gas-phase reaction HfEt4 + H2O → HfEt3(OH) + C2H6 | CCSD(T)//PBE0-D3(BJ) (remark: not checked against measurements) | ΔH_298K for the reaction -204.4 kJ/mol
gas-phase ligand exchange Cu(acac)2 + SiH2Cl2 → CuH(acac) + SiHCl2OC(CH3)(CHC(CH3)(O)), acac: acetylacetonate | ωB97M-V//ωB97X-D3(BJ) (remark: not checked against measurements) | 298 K reaction enthalpy 69.2 kJ/mol | ΔG_rxn (100 °C, 1 bar) 62.2 kJ/mol | ΔG_rxn (200 °C, 1 bar) 59.8 kJ/mol | ΔG_rxn (300 °C, 1 bar) 57.3 kJ/mol | ΔG_rxn (400 °C, 1 bar) 54.7 kJ/mol
the gas-phase ligand exchange Al(CH3)2Cl + AlI3 → Al(CH3)ClI + Al(CH3)I2 | CCSD(T)//ωB97X-D3(BJ) (remark: not checked against measurements) | 298 K reaction enthalpy -12.2 kJ/mol
the gas-phase reaction B(OiPr)3 + NH3 → B(NH2)(OiPr)2 + iPrOH | ωB97M-V//PBE0-D3(BJ) (remark: not checked against measurements) | ΔH_298K for the reaction 41.2 kJ/mol | Gibbs free energy of reaction at 298 K and 1 bar 27 kJ/mol | Gibbs free energy of reaction at 500 K and 1 bar 15 kJ/mol | Gibbs free energy of reaction at 700 K and 1 bar 3 kJ/mol
vapor-phase ligand metathesis of SnCl2 with Zn(C2H5)2 giving Sn(C2H5)Cl and Zn(C2H5)Cl | CCSD(T)//ωB97X-D3(BJ) (remark: not checked against measurements) | 298 K reaction enthalpy -10.3 kJ/mol
gas-phase reaction PbH2 → Pb + H2 | ωB97M(2)//PBE0-D3(BJ) (remark: not checked against measurements; spin-orbit coupling is treated only roughly) | ΔH_298K for the reaction -46.4 kJ/mol
gas-phase reaction Al(iPr-amd)Cl2 → Al(CH3)Cl2 + CH3CH(CH3)NCNCH(CH3)CH3, iPr-amd: N,N'-diisopropylacetamidinate | RPBE//PBE0-D3(BJ) (remark: not checked against measurements) | ΔH_298K of reaction 197.2 kJ/mol
vapor-phase ligand metathesis of TiI4 with AlH(CH3)2 giving TiHI3 and Al(CH3)2I | PBE0-D3(BJ)//ωB97X-D3(BJ) (remark: not checked against measurements) | 298 K reaction enthalpy 12.9 kJ/mol
gas-phase reaction WO2Br2 + NH3 → WO2Br(NH2) + HBr | CCSD(T)//PBE0-D3(BJ) (remark: not checked against measurements) | ΔH_298K for the reaction 38.2 kJ/mol
gas-phase reaction Si3H8 → Si(SiH3)2 + H2 | CCSD(T)//PBE0-D3(BJ) | ΔH_298K for the reaction 226.9 kJ/mol
vapor-phase ligand metathesis of MoCl4 with AlH3 giving MoHCl3 and AlH2Cl | PBE0-D3(BJ)//ωB97X-D3(BJ) (remark: not checked against measurements) | 298 K reaction enthalpy -55.5 kJ/mol
gas-phase reaction SiH2Cl2 + H2O → SiH2Cl(OH) + HCl | CCSD(T)//PBE0-D3(BJ) | ΔH_298K for the reaction -10.4 kJ/mol
the gas-phase reaction GaCl2(NEtMe) → GaCl2(NHMe) + C2H4 | r2SCAN-D4//PBE0-D3(BJ) (remark: not checked against measurements) | ΔH_298K for the reaction 85.0 kJ/mol
gas-phase reaction Rh(CH2CHCHCH2)Cp → Rh(CH2CHCHCH)Cp + H | ωB97M-V//PBE0-D3(BJ) (remark: not checked against measurements) | ΔH_298K of reaction 400.8 kJ/mol
gas-phase reaction ZrCl3(O2CH) → ZrHCl3 + CO2 | PBE0-D3(BJ) (remark: not checked against measurements) | ΔH_298K for the reaction 176.6 kJ/mol | entropy of reaction, ΔS_rxn (T = 298 K, P = 1 bar) 142 J/(mol K)
gas-phase reaction HfH4 + HF → HfH3F + H2 | ωB97M-V//PBE0-D3(BJ) | ΔH_298K for the reaction -244.0 kJ/mol | Gibbs free energy of reaction at 298 K and 1 bar -241 kJ/mol | Gibbs free energy of reaction at 500 K and 1 bar -240 kJ/mol | Gibbs free energy of reaction at 700 K and 1 bar -239 kJ/mol
gas-phase reaction TiCp(OMe)3 + NH3 → Ti(NH2)(OMe)3 + CpH | ωB97M-V//PBE0-D3(BJ) (remark: not checked against measurements) | ΔH_298K for the reaction 63.2 kJ/mol | Gibbs free energy of reaction at 298 K and 1 bar 49 kJ/mol | Gibbs free energy of reaction at 500 K and 1 bar 40 kJ/mol | Gibbs free energy of reaction at 700 K and 1 bar 31 kJ/mol
gas-phase conversion of WOCl4 to WO(NH2NH)Cl3 via protonolysis by N2H4 with release of HCl | PW6B95-D3(BJ)//ωB97X-D3(BJ) (remark: the same calculation in ωB97M-V missed its lab check on transition metals' reaction enthalpies) | 298 K reaction enthalpy -29.5 kJ/mol
gas-phase reaction NbI4 → NbI3 + I | optB88-vdW//PBE0-D3(BJ) (remark: not checked against measurements) | ΔH_298K of reaction 291.6 kJ/mol
gas-phase reaction TiH4 + H2O → TiH3(OH) + H2 | CCSD(T)//PBE0-D3(BJ) (remark: not checked against measurements) | ΔH_298K for the reaction -203.9 kJ/mol
gas-phase oxidative addition Rh(EtCp)(CO) + HCl → RhH(EtCp)Cl(CO) | ωB97M-V//ωB97X-D3(BJ) (remark: this method missed its lab check on transition metals' reaction enthalpies) | 298 K reaction enthalpy -165.0 kJ/mol | ΔG_rxn (100 °C, 1 bar) -106.1 kJ/mol | ΔG_rxn (200 °C, 1 bar) -90.0 kJ/mol | ΔG_rxn (300 °C, 1 bar) -73.8 kJ/mol | ΔG_rxn (400 °C, 1 bar) -57.7 kJ/mol
gas-phase protolysis Nb((CH3)3CN)(N(CH3)2)3 + HCl → Nb((CH3)3CN)(N(CH3)2)2Cl + HN(CH3)2 | PW6B95-D3(BJ)//ωB97X-D3(BJ) (remark: the same calculation in ωB97M-V missed its lab check on transition metals' reaction enthalpies) | 298 K reaction enthalpy -100.7 kJ/mol
gas-phase reaction Al(N(CH3)2)2(acac) → Al(N(CH3)2)2 + acac, acac: acetylacetonate | r2SCAN-D4//PBE0-D3(BJ) (remark: not checked against measurements) | ΔH_298K of reaction 546.8 kJ/mol
gas-phase reaction InEt2(hmds) + HF → InEtF(hmds) + C2H6, hmds: bis(trimethylsilyl)amido | r2SCAN-D4//PBE0-D3(BJ) (remark: not checked against measurements) | ΔH_298K for the reaction -116.8 kJ/mol